Crystal; Symmetry; Case; Method; Formation energy [eV]
WMoCuAl5; P4/mmm; neutral Cu vacancy, 32-atom cell, from the pure elements; DFT (PBE); 1.35
trigonal CsAlMo2O8; P-3m1; neutral V(O) defect (4-fold site), 36-atom cell, from the pure elements; DFT (PBEsol); 4.84
AlB2-type YB2; -; neutral H(i) defect, 24-atom cell, Y-rich; DFT (PBEsol); -0.09
trigonal Cd3Be3S5Se; P3m1; neutral V(S) defect (site 3 of 5), 36-atom cell, from the pure elements; r2SCAN meta-GGA; 4.82